Computed values

At the r²SCAN level, Rh5Pb3 (Cmmm) shows a lowest ω_opt(Γ) (< 0 if imaginary) of 66.96 cm^-1.
At the PET-MAD-S 1.6 (machine-learned potential) level, Cu2ZnSiS2Se2 (Fmm2) shows a lowest ω_opt(Γ) (< 0 if imaginary) of 65.28 cm^-1, a direction-averaged lattice contribution to the thermal conductivity at 300 K of 4.658 W m⁻¹ K⁻¹ and an isotopically pure lattice thermal conductivity κ_pure at 300 K, averaged over x, y and z of 4.726 W m⁻¹ K⁻¹.
At the HSE06 level, ordered AlSe0.5S0.5 (P2/m) shows a calculated min. direct gap of 2.419 eV.
According to PBEsol, LiCu2Si (Fm-3m) (at 15 GPa) has a density of states within about 0.2 eV of the Fermi energy of 0.203 states/eV per atom, an average v_F of 11.19 10⁵ m/s, a Hill-averaged shear modulus G_H of 83.27 GPa, a polycrystalline Young's modulus (Hill) of 217.1 GPa, a C11 of 232.4 GPa and a C12 of 160.2 GPa.
According to PBEsol, Hg5S3SeTe (Imm2) has a formation energy per atom of -0.17 eV per atom.
According to DD-r2SCANH, CdZn5SSe5 (Pm) (on the lattice of MgZn5SSe5) has a calculated min. direct gap of 2.759 eV.
At the PBEsol level, Sc5InN6 (P-3m1) shows a volume of 11.4 A^3/atom.
At the r²SCAN level, ordered Sn0.6Si0.4 (I41/amd) shows a formation energy per atom of 0.16 eV per atom.